Simulation summary

LDA run on tetragonal FeZr2 (No. 140), (101) surface, thickness t = 4.2 Å finished: workfunction = 3.89 eV
PBE run on trigonal MoHfC (No. 156), (11-20) surface, thickness t = 6.3 Å finished: workfunction = 3.36 eV
PBE run on AlSc3, film, in (111) orientation,, ≈10 Å thick, Sc → Mg substitution at the outermost Sc sites finished: workfunction = 4.04 eV
PBE run on Pd2GeSi (P21), (001) surface, 5.4 Å film (remark: doubtful) finished: workfunction = 4.39 eV